Simulation summary

We ran PBEsol on Ag2ZnSiSe2S2 (space group C2) (remark: doubtful) and found that its mean electronic relative permittivity is 7.755 and its long-wavelength refractive index (mean over directions) is 2.785. We ran PBEsol on BeAg2I2Br2 (space group Fmm2) and found that its mean electronic relative permittivity is 4.396 and its long-wavelength refractive index (mean over directions) is 2.097. We ran r2SCAN on Rb2SeCl4IBr (space group I4mm) (+2.4% biaxial strain in the (110) plane, other dimensions held) and found that its mean electronic relative permittivity is 3.604 and its long-wavelength refractive index (mean over directions) is 1.898. We ran r2SCAN+D4 on KBaSb (space group F-43m) and found that its mean electronic relative permittivity is 5.529, its long-wavelength refractive index (mean over directions) is 2.351 and its birefringence (extraordinary less ordinary index) is 0.000. We ran EV93 on ZnCrO4 (zinc chromate) (space group P2/c) (remark: doubtful) and found that its mean electronic relative permittivity is 8.812 and its long-wavelength refractive index (mean over directions) is 2.969. We ran PBEsol on Ag3SnF7 (space group Cm) (at a pressure of 2 GPa) (remark: doubtful) and found that its mean electronic relative permittivity is 3.634 and its long-wavelength refractive index (mean over directions) is 1.906. We ran HLE16 on Mg2SiSe4 (space group I-42m) and found that its mean electronic relative permittivity is 3.944, its long-wavelength refractive index (mean over directions) is 1.986 and its birefringence (extraordinary less ordinary index) is 0.006. We ran r2SCAN+D3(BJ)-ATM on Ba3SrTa2O9 (space group P-3m1) and found that its mean electronic relative permittivity is 4.115, its long-wavelength refractive index (mean over directions) is 2.029 and its birefringence (extraordinary less ordinary index) is -0.051.